Simulation summary

amorphous InGaZnO4 (cooled at 3 K/ps), O atom (bonded to 1 In, 1 Ga and 2 Zn; 2.77 Å from the defect) at an O vacancy (charge 0; the missing O was bonded to 3 Ga; nearest metals Ga at 1.7 Å, Ga at 1.9 Å, Ga at 2.4 Å, Ga at 2.8 Å and Zn at 3.3 Å) by DFT (r2SCAN) (remark: not checked against measurements; a learned potential made the glass; with the core hole its sign may differ) -> O 1s binding energy shift without final-state effects, relative to the O average in the defect-free film 0.52 eV, O 1s binding energy shift without final-state effects, relative to the same atom in the absence of the defect 0.35 eV